DFT results

Within PBE, monoclinic nickel tin vanadium oxide NiSnV$_2$O$_8$ in No. 12 (remark: doubtful) is found to have a conduction-band effective mass of 6.29 mₑ.
Within r2SCAN+D3(BJ), La3Al in Pm-3m is found to have an E$_{form}$ of -0.22 eV/atom.
Within PET-MAD-S 1.6+D3(BJ) (machine-learned potential), α-CsSnI$_3$ in No. 221 is found to have a polycrystalline longitudinal sound velocity of 2.491 km/s, a polycrystalline transverse sound velocity of 1.384 km/s and a Debye temperature Θ$_D$ from the average sound velocity of 127.2 K.
Within PBE, orthorhombic Si$_3$CGe$_2$ in No. 44 (uniaxially strained by +2% along [010]) is found to have a volume per atom of 17.6 Å3/atom.
Within PBEsol, trigonal scandium indium gallium oxide ScInGa$_2$O$_6$ in No. 164 ((0001) biaxial strain, ε = +2%) is found to have a lattice parameter a of 3.377 Å, a c-axis length of 11.64 Å, a theoretical density of 5.709 g/cm3, an avg. NN distance r$_{NN}$ of 1.983 Å, a shortest O nearest-neighbour distance of 1.918 Å and a distance from oxygen to the furthest atom in its first coordination sphere of 2.204 Å.
Within r2SCAN+SOC, monoclinic Pb$_5$Si$_3$C$_2$ in No. 8 (remark: doubtful: it includes the strain energy of another functional's geometry) is found to have an E$_{form}$ of 0.48 eV/atom.
cubic Cs$_3$Bi intermetallic in No. 225 (with the lattice vectors of Cs$_3$Sb) was studied in HSE06, where its calculated lowest direct bandgap equals 1.372 eV.
A nanosheet of Ge$_2$SeTe was studied in rev-vdW-DF2, where its conduction band minimum below the vacuum level equals 3.86 eV.
CaMg2Bi2 in P-3m1 (+3% uniaxial strain along [0001]) was studied in GW (G₀W₀@PBE), where its calculated lowest direct bandgap equals 1.040 eV.
Within PBEsol, trigonal indium gallium antimonide InGaSb$_2$ in No. 156 (uniaxially strained by -2.4% along [11$\bar{2}$0]) is found to have a volume per atom of 31.0 Å3/atom.
HgZnTe2 in P3m1 (+1.5% uniaxial strain along [0001], other dimensions held) was studied in PBE, where its lowest zone-center optical phonon frequency (negative if imaginary) equals 46.03 cm-1.
monoclinic ZrGe$_2$SiO$_8$ in No. 5 ((001) biaxial strain, ε = +1.5%) was studied in SevenNet-l3i5 (machine-learned potential), where its E(ε) − E(0) equals 0.645 meV atom⁻¹ and its direction-averaged in-plane stress σ$_{ip}$ (positive for tension) equals 0.358 GPa.
Within PBEsol, orthorhombic Ca$_2$PbSn$_5$ intermetallic in No. 47 ([100], [001] shear strain component = +3%) (remark: doubtful) is found to have an E(ε) − E(0) of 2.467 meV atom⁻¹.
Within PET-OMAD-S (machine-learned potential), orthorhombic KBC$_7$ in No. 38 is found to have a bulk modulus of 99 GPa.
Within PET-MAD-S 1.6 (machine-learned potential), trigonal Cd$_3$SeTe$_2$ in No. 156 (at a pressure of 1.5 GPa) (remark: without LO-TO splitting) is found to have a top zone-centre optical mode of 185 cm-1.
Within SevenNet-0 (machine-learned potential), orthorhombic niobium ruthenium iridium oxide Nb$_2$RuIrO$_8$ in No. 65 (uniaxially strained by +1.5% along [010]) is found to have a volume per atom of 11.7 Å3/atom.
Within rev-vdW-DF2, LiFeAsO4 in Pnma (on the lattice of LiFePO4) is found to have a largest atomic spin magnetic moment of 3.564 μ_B.
Within PBEsol, tetragonal indium gallium nitride InGaN$_2$ in No. 123 is found to have a modulus of rigidity (Hill average) of 114.5 GPa, a Young's modulus E in the Hill approximation of 286.9 GPa, a stiffness matrix element C11 of 366.8 GPa, a stiffness matrix element C12 of 69.91 GPa, a stiffness matrix element C13 of 140.7 GPa and a stiffness matrix element C33 of 303.6 GPa.
orthorhombic lanthanum iridium gold silicide La$_2$IrAuSi$_2$ in No. 44 (uniaxially strained by +3% along [100]) was studied in PBEsol, where its lattice parameter a equals 4.354 Å, its b equals 4.226 Å, its c-axis length equals 14.45 Å, its theoretical density equals 9.033 g/cm3, its avg. NN distance r$_{NN}$ equals 2.642 Å and its shortest Au nearest-neighbour distance equals 2.478 Å.
CoPtNi6 in Fm-3m was studied in LDA, where its electronic DOS in a window of about ±0.2 eV centered on the Fermi energy equals 1.551 states/eV per atom, its spin polarization around the Fermi energy equals -75.08 % and its largest atomic spin magnetic moment equals 1.818 μ_B.
LuInGaAlO6 in Cm was studied in PBEsol (remark: doubtful), where its directionally averaged hole effective mass (harmonic mean) equals 2.165 mₑ.
cubic Li$_3$SbS$_4$ in No. 215 was studied in LDA, where its ν$_H$ equals 0.266, its polycrystalline longitudinal sound velocity equals 2.878 km/s, its polycrystalline transverse sound velocity equals 1.626 km/s and its Debye temperature Θ$_D$ from the average sound velocity equals 181.5 K.
tetragonal aluminum indium nitride Al$_3$InN$_4$ in No. 139 (uniaxially strained by +2.4% along [001]) was studied in PBEsol, where its volume per atom equals 9.6 Å3/atom.
Within MACE-MPA-0 (machine-learned potential), Mg3ZnO4 in R-3m is found to have a modulus of rigidity (Hill average) of 90.61 GPa, a Young's modulus E in the Hill approximation of 227.2 GPa and a relative energy vs. the C2/m polymorph of 4.01 meV atom⁻¹.
In experiments on S (Fddd), the band gap is 2.65 eV (298 K). Within PBE0, trigonal S in No. 154 is found to have a calculated band gap of 3.70 eV.
Within PBE, tetragonal Cd$_2$TeSe in No. 115 ((001) biaxial strain, ε = -4.5%) is found to have a perpendicular strain ε$_⊥$ along the (001) normal of 5.845 %.
tetragonal As$_2$Te in No. 129 was studied in LDA, where its electronic DOS in a window of about ±0.2 eV centered on the Fermi energy equals 0.286 states/eV per atom.
zinc-blende SiGe in F-43m was studied in GFN1-xTB (tight binding), where its calculated lowest direct bandgap equals 1.858 eV.
orthorhombic ReMo3S8 in Pmm2 was studied in PBE+D3(BJ), where its volume per atom equals 17.2 Å3/atom.
Within LDA, monoclinic Ge$_4$SSe$_2$Te in No. 6 is found to have a directionally averaged hole effective mass (harmonic mean) of 0.531 mₑ.
SnGe7 in P3m1 was studied in PBE, where its E$_{form}$ equals 0.05 eV/atom.
IrCo2Si6 in Immm was studied in PBE, where its E$_{form}$ equals -0.47 eV/atom.